First-principles data

We ran r²SCAN + SOC + Boltzmann transport on Li2AgSn (space group F-43m) (remark: the same calculation in r2SCAN missed its lab check) and found that its electron mean free path at 295 K, as ρλ over the phonon-limited resistivity is 13.1 nm and its current-weighted electron mean free path at 295 K is 13.9 nm. We ran r²SCAN+rVV10//rev-vdW-DF2 on CH3CH2CHCH2* → CH3CHCHCH2* + H* on Ru(0001) (remark: not checked against measurements) and found that its reaction energy (each species adsorbed separately) is -0.43 eV. We ran DFT-LDA on Hf0.5Zr0.5O2 (Pca2₁) ((001) film at +1% biaxial strain, one quasi-random Hf16Zr16O64 cell, single domain, axis 1 the long one and 3 along the polarization as counted from fluorite) (remark: not checked against measurements) and found that its elastic constant C11 is 379 GPa, its elastic constant C22 is 398 GPa, its elastic constant C33 is 369 GPa, its elastic constant C23 is 127 GPa, its elastic constant C13 is 117 GPa and its elastic constant C12 is 143 GPa. When gaseous MoCl3 (name: molybdenum trichloride) is calculated with ωB97M-V//ωB97X-D3(BJ), the Mo 4d share of the extra electron's orbital in the relaxed anion is 65 %, the Cl 3p share of the extra electron's orbital in the relaxed anion is 30 % and the root-mean-square radius of the extra electron's orbital in the relaxed anion is 1.7 Å. When the gas-phase dissociative ionization e⁻ + ZnCl2(py) → ZnCl2⁺ + pyridine + 2 e⁻ (py: pyridine) is calculated with B2GP-PLYP-D3(BJ)//ωB97X-D3(BJ) (remark: not checked against measurements), the thermochemical threshold energy at 0 K is 12.86 eV. When the reaction MoF6 → MoF6* (between the inhibitors) at a full inhibitor layer of bis(dimethylamino)dimethylsilane (bound by SiMe2(NMe2)2 → SiC4H12N* + C2H6N*; 1.1 per nm²), less one molecule per cell, on TiN(100) (clean surface) (1.78 nm² cell, gas at 10 Pa) is calculated with transition-state theory on r²SCAN+rVV10 (remark: not checked against measurements; a lower path may exist; from a constrained structure, not a true saddle; the top may be a constrained point on the way into the layer; with estimated vibrations), the log10 of the net rate per site in s⁻¹, ignoring competing reactions (250 °C) is -25.7, the log10 of the net rate per site in s⁻¹, ignoring competing reactions (400 °C) is -16.7 and the log10 of the net rate per site in s⁻¹, ignoring competing reactions (550 °C) is -11.0. We ran r²SCAN+rVV10 on a surface O atom (bonded to Si, and to Hf of the adsorbate; 0.3 Å below the adsorbate-free surface's top heavy atom) beside the adsorbed product of the step O-HfBr3* + NH3 → O-HfBr2(NH2)* + HBr (earlier: HfBr4 binds at O-H and loses Br as HBr) on α-cristobalite SiO2(101) with 4.9 single silanols per nm² (coverage 0.61 per nm²) (remark: the product may have lower forms) and found that its bond length O-Si is 1.61 Å and its bond length O-Hf (to the adsorbate) is 1.93 Å. We ran r2SCAN meta-GGA on the Be(Zn) defect in zincblende zinc monoselenide (neutral) (remark: a lower structure may have been missed; this charge state may not be the stable one) and found that its distance from Be to Se (the 4 nearest Se) is 2.28 Å and its stretching force constant between Be and Se (the 4 nearest Se) is 2.9 eV/Å². We ran r²SCAN-D4//ωB97X-D3(BJ) on the gas-phase dissociation CH2=CHCN → CHCHCN + H (parent molecule: acrylonitrile) (remark: not checked against measurements) and found that its bond dissociation energy at 0 K is 4.60 eV. When the reaction N-SiH3* + N → N-SiH2* + NH (hydrogen abstraction by a radical; following N-H* + SiH3(NiPr2) → N-SiH3* + HNiPr2; the grafted Si is bonded to one NH of the surface) on β-Si3N4(0001) with 6.0 NH2 and 6.0 NH per nm² (1.50 nm² cell) is calculated with r²SCAN+rVV10, the highest occupied level of the slab (after the step, with any gaseous product gone, relative to vacuum) is -4.30 eV, the lowest unoccupied level of the slab (after the step, with any gaseous product gone, relative to vacuum) is -2.16 eV and the change in the cell's outward dipole (after the step, with any gaseous product gone, from the surface before the step) is -0.05 e Å. We ran r2SCAN meta-GGA on an O atom (bonded to 3 In and 1 Zn; 3.11 Å from the defect) at an O vacancy holding one H (charge +1; as H on metal; the missing O was bonded to 2 In and 1 Ga; nearest metals In at 2.0 Å, In at 2.4 Å, Ga at 2.4 Å, Ga at 3.2 Å and Zn at 3.5 Å) in a-In–Ga–Zn–O with cation ratio In:Ga:Zn = 3:1:2 (remark: not checked against measurements; a learned potential made the glass; without the cell's charged background, about 0.2 eV higher per unit of positive charge; with the core hole its sign may differ) and found that its initial-state O 1s binding-energy shift (relative to its element's mean in the defect-free film) is 0.15 eV and its initial-state O 1s binding-energy shift (relative to the same atom without the defect) is 0.06 eV. We ran HSE06 (relaxed in HSE06) + transition-state theory with r²SCAN prefactors on an O vacancy in amorphous Ga-Zn oxide (Ga:Zn = 2:1) (168-atom sample no. 5) (remark: a learned potential made the glass; not checked against measurements; a lower path may be missing) and found that its log10 of the defect's diffusivity in cm²/s (at 100 °C, Fermi level at the conduction band minimum, with trapping at charge 0) is -28.6, its log10 of the defect's diffusivity in cm²/s (at 200 °C, Fermi level at the conduction band minimum, with trapping at charge 0) is -22.9, its log10 of the defect's diffusivity in cm²/s (at 300 °C, Fermi level at the conduction band minimum, with trapping at charge 0) is -19.3 and its log10 of the defect's diffusivity in cm²/s (at 400 °C, Fermi level at the conduction band minimum, with trapping at charge 0) is -16.6. When the thermal Ir ALD process (precursor: (1,3-cyclohexadiene)(methylcyclopentadienyl)iridium(I), reactants: CH3CH2I then H2, substrate: Ir(111)) (doses: 10 Pa for 2 s then 100 Pa for 10 s then 100 Pa for 10 s, with 5 s purges, chd: 1,3-cyclohexadiene) is calculated with a mean-field microkinetic model on r²SCAN+rVV10//rev-vdW-DF2 (worse than guessing on published processes) (remark: this model missed its lab check; the model has no sink for the precursor's carbon, so any that stays limits growth; self-limited growth), the net Ir growth per cycle (400 °C) is 1.4 atoms/nm². When the reaction SiI2N(C(CH3)(NCH3))(CH3)* → Me-amd* + SiI2* on Si-terminated MnP-type RhSi(011) (axes b < a < c) (Me-amd: N,N'-dimethylacetamidinate) is calculated with r²SCAN+rVV10//rev-vdW-DF2 (remark: the same calculation in rev-vdW-DF2 missed its lab check), the activation barrier from the adsorbed reactant is 0.69 eV. We ran ωB97M-V//ωB97X-D3(BJ) on the breakup of free Ru(CO)(N2)⁺ into the CO⁺ fragment ion and its neutral partner Ru(N2) (remark: not checked against measurements) and found that its dissociation energy at 0 K is 9.04 eV. When an isolated slab with 6 metal-atom layers built from bulk antipolar Pbca ZrO2 in the (100) orientation (indexed on a 10.1 × 5.3 × 5.1 Å cell, with 4 H2O taken up on each face per 27 Å² cell) is calculated with PBEsol on r²SCAN+rVV10 geometries (remark: not checked against measurements; some molecules are loosely bound and turn easily; sensitive to the arrangement of H), the magnitude of the difference between its faces' vacuum levels is 0.01 eV. We ran LDA on r²SCAN+rVV10 geometries on a ferroelectric o-phase (Pca21) Hf0.5Zr0.5O2 (001) layer between two grounded Mo (110) contacts (8 cation planes thick, ordered alloy, bcc Mo strained to fit the film, abrupt single-domain model, polarization counted from cubic fluorite, with 1/2 O removed and 1/2 N added for each outermost cation at its top interface, polarized away from the top interface) (remark: not checked against measurements; includes any change in the interface's reconstruction) and found that its energy change from the stoichiometric interface (relative to O2 and N2 at 0 K, uncorrected) is 2.19 eV per O replaced. When the reaction Hf* + TiCl4(g) → [1 Ti in Hf's place]* + HfCl4(g) at a top Hf atom (originally bonded to 6 O) on bare monoclinic HfO2(-111) (1.31 nm² cell) is calculated with RPBE//r²SCAN+rVV10 (remark: not checked against measurements), the reaction energy of the conversion is 0.41 eV. We ran PBEsol on rescaled r²SCAN geometries on the O(i) defect in tantalum(III) nitride (space group P-6m2, hexagonal) (under 1 bar of O2, if no compound forms) (remark: not checked against measurements) and found that its log10 of the solubility in O atoms per host atom (100 °C) is -10.6, its log10 of the solubility in O atoms per host atom (400 °C) is -8.3 and its log10 of the solubility in O atoms per host atom (800 °C) is -7.2. When Si–O bond cleavage in SiH2(OH)–OSiH3 (HSQ cluster model) by H3PO4 in aqueous solution (3 further explicit waters, etchant at 1 mol/L, an alternative to the lowest path found, associative path) is calculated with ωB97M-V/SMD//B3LYP-D4 (remark: this method missed its lab check), the Gibbs energy barrier at 25 °C (largest rise from the reactants or any minimum reached first) is 76.1 kJ/mol. When a vacuum-separated Hf0.5Zr0.5O2 (010) slab containing 6 cation planes and constructed from the non-centrosymmetric orthorhombic structure (space group Pca2_1) (polar axis c, Hf and Zr in alternate planes, with 1 NH3 taken up on each face per 27 Å² cell) is calculated with r²SCAN+rVV10 (remark: the same calculation in HSE06 missed its lab check; sensitive to the arrangement of H; the k-mesh can miss a band edge), the ionisation energy (from the bulk band edge, mean of both faces) is 5.66 eV. We ran ωB97M-V//ωB97X-D3(BJ) on the gas-phase ion-pair formation e⁻ + W(CO)4(NCMe) → W(CO)3(NCMe)⁻ + CO⁺ + e⁻ (NCMe: acetonitrile) (remark: not checked against measurements) and found that its thermochemical threshold energy at 0 K is 14.42 eV. When the gas-phase dissociative ionization e⁻ + InMe(nPr) → InMe + nPr⁺ (rearranged) + 2 e⁻ is calculated with PBE0-D3(BJ)//ωB97X-D3(BJ) (remark: not checked against measurements), the thermochemical threshold energy at 0 K is 8.12 eV. We ran ωB97X-D3(BJ) on gaseous ZrCpCl2⁻ (triplet, anion of: dichloro(cyclopentadienyl)zirconium) (remark: a ground state's spin is unsure) and found that its largest Cl-Zr-Cp angle is 129 degrees.